Computed values

## an antiparallel bilayer of SnSe2 in AbC AcB stacking, under a vertical pressure of 2 GPa, sites lettered from the bottom, anions in capitals
DFT (LDA) results
remark: not checked against measurements
E_VBM − E_vac (top side): -5.949 eV
conduction band edge Ec relative to the vacuum level on the upper side: -5.470 eV

## 4-layer MoSe2 slab with stacking order AbA BcB CaC AbA, site order: bottom to top, uppercase = anion
DFT (LDA) results
remark: not checked against measurements
E_VBM − E_vac (top side): -5.272 eV
conduction band edge Ec relative to the vacuum level on the upper side: -4.445 eV

## a parallel bilayer of BN in Ab Bc stacking, under a vertical pressure of 4 GPa, sites lettered from the bottom, anions in capitals
DFT (LDA) results
remark: not checked against measurements
E_VBM − E_vac (top side): -5.914 eV
conduction band edge Ec relative to the vacuum level on the upper side: -1.692 eV

## bilayer of GaSe-type In2SSe (Se-In-In-S from the bottom) on InSe in AbbA BccB stacking, stacking order: bottom → top, anions: uppercase, in-plane lattices: strained to match
optB86b-vdW results
remark: not checked against measurements
E_VBM − E_vac (top side): -6.104 eV
conduction band edge Ec relative to the vacuum level on the upper side: -5.030 eV

## 5-layer stack of WS2 in AbA CaC AcA CaC AcA stacking, site order: bottom to top, uppercase = anion
HSE06 on r2SCAN+rVV10 geometries results
remark: not checked against measurements
Γ-point valence band edge referenced to the upper vacuum level: -5.532 eV
fraction of the VBM probability density in layer 1 from the bottom: 8 %
fraction of the VBM probability density in layer 2 from the bottom: 29 %
fraction of the VBM probability density in layer 3 from the bottom: 36 %
fraction of the VBM probability density in layer 4 from the bottom: 22 %
fraction of the VBM probability density in layer 5 from the bottom: 5 %

## 5L MoS2 (AbA BcB AbA CaC AcA), site order: bottom to top, uppercase = anion
r2SCAN+rVV10 results
remark: not checked against measurements
Γ-point valence band edge referenced to the upper vacuum level: -5.449 eV
fraction of the VBM probability density in layer 1 from the bottom: 10 %
fraction of the VBM probability density in layer 2 from the bottom: 42 %
fraction of the VBM probability density in layer 3 from the bottom: 35 %
fraction of the VBM probability density in layer 4 from the bottom: 12 %
fraction of the VBM probability density in layer 5 from the bottom: 1 %

## 0°-aligned heterobilayer with a WSe2 bottom layer, a MoSe2 top layer and the stacking sequence AbA CaC, stacking order: bottom → top, anions: uppercase, in-plane lattices: strained to match
DFT (LDA) results
remark: not checked against measurements
E_VBM − E_vac (top side): -5.250 eV
conduction band edge Ec relative to the vacuum level on the upper side: -4.086 eV

## stack of α-In2Se3 (fourfold side up), α-In2Se3 (fourfold side down) and α-In2Se3 (fourfold side down) (bottom to top) in AcBbA CbBaC AbBcA stacking, site order: bottom to top, uppercase = anion
rev-vdW-DF2 results
remark: not checked against measurements; rough, as the gap is nearly or fully closed
E_VBM − E_vac (top side): -6.477 eV
conduction band edge Ec relative to the vacuum level on the upper side: -6.559 eV

## polar AbA BcB configuration of parallel bilayer WSe2, 4 GPa out-of-plane compression, bottom-to-top site notation, anions capitalized
r2SCAN+rVV10 results
remark: not checked against measurements
Γ-point valence band edge referenced to the upper vacuum level: -5.021 eV
fraction of the VBM probability density in layer 1 from the bottom: 46 %
fraction of the VBM probability density in layer 2 from the bottom: 54 %
conduction band edge at K with respect to the vacuum level above the slab: -3.798 eV
layer 1 character of the conduction-band minimum (bottom layer = 1): 100 %
layer 2 character of the conduction-band minimum (bottom layer = 1): 0.00 %

## a stack of WS2, MoS2 and WS2 (bottom to top) in AbA BaB AbA stacking, sites lettered from the bottom, anions in capitals, strained to a common lattice
rev-vdW-DF2 with spin-orbit coupling results
remark: not checked against measurements
Γ-point valence band edge referenced to the upper vacuum level: -5.520 eV
fraction of the VBM probability density in layer 1 from the bottom: 24 %
fraction of the VBM probability density in layer 2 from the bottom: 52 %
fraction of the VBM probability density in layer 3 from the bottom: 24 %
E_CBM(0.53 Γ→K) − E_vac (top side): -4.435 eV
layer 1 character of the conduction-band minimum (bottom layer = 1): 22 %

## an antiparallel bilayer of HfSe2 on GaSe in AbbA CbA stacking, sites lettered from the bottom, anions in capitals, strained to a common lattice
rev-vdW-DF2 results
remark: not checked against measurements
E_VBM − E_vac (top side): -5.753 eV
conduction band edge Ec relative to the vacuum level on the upper side: -5.182 eV

## antiparallel-stacked heterobilayer of MgCl2 atop H-phase MoTe2 with the stacking sequence AbA BaC, stacking order: bottom → top, anions: uppercase, in-plane lattices: strained to match
DFT (LDA) results
remark: not checked against measurements
E_VBM − E_vac (top side): -5.006 eV
conduction band edge Ec relative to the vacuum level on the upper side: -3.826 eV

## 4-layer stack of InSe in AbbA BccB CaaC AbbA stacking, site order: bottom to top, uppercase = anion
HSE06 on r2SCAN+rVV10 geometries results
remark: not checked against measurements
vacuum-aligned VBM (upper-side vacuum as zero, at 0.11 of the Γ-to-K path): -5.925 eV
fraction of the VBM probability density in layer 1 from the bottom: 15 %
fraction of the VBM probability density in layer 2 from the bottom: 36 %
fraction of the VBM probability density in layer 3 from the bottom: 35 %
fraction of the VBM probability density in layer 4 from the bottom: 14 %
E_CBM(Γ) − E_vac (top side): -4.420 eV

## α-In2Se3-like monolayer In2S3, under -4% biaxial strain, relaxed from a polar initial structure, fourfold-coordinated metal at the bottom and sixfold-coordinated metal on top
HSE06 on r2SCAN+rVV10 geometries results
remark: not checked against measurements; another form is lower than the polar one
Γ-point valence band edge referenced to the upper vacuum level: -7.464 eV
E_CBM(Γ) − E_vac (top side): -5.387 eV

## a bilayer of H-WSTe (Te-W-S from the bottom) on MoSe2 in AbA CaC stacking, sites lettered from the bottom, anions in capitals, strained to a common lattice
rev-vdW-DF2 with spin-orbit coupling results
remark: not checked against measurements
vacuum-aligned VBM (upper-side vacuum as zero, at 0.06 of the Γ-to-K path): -5.939 eV
fraction of the VBM probability density in layer 1 from the bottom: 3 %
fraction of the VBM probability density in layer 2 from the bottom: 97 %
conduction band edge at K with respect to the vacuum level above the slab: -5.329 eV
layer 1 character of the conduction-band minimum (bottom layer = 1): 100 %
layer 2 character of the conduction-band minimum (bottom layer = 1): 0.00 %

## bilayer PtS2 (parallel, AbC BcA stacking), site order: bottom to top, uppercase = anion
r2SCAN+rVV10 results
remark: not checked against measurements
vacuum-aligned VBM (upper-side vacuum as zero, at 0.27 of the Γ-to-K path): -6.251 eV
fraction of the VBM probability density in layer 1 from the bottom: 50 %
fraction of the VBM probability density in layer 2 from the bottom: 50 %
E_CBM(0.73 Γ→K) − E_vac (top side): -4.807 eV
layer 1 character of the conduction-band minimum (bottom layer = 1): 50 %
layer 2 character of the conduction-band minimum (bottom layer = 1): 50 %